Fe2O3 in R-3c, Br substituting for O, 1 in 24 by SOGGA (remark: doubtful: it includes the strain energy of another functional's geometry) → substitution energy E_sub 7.61 eV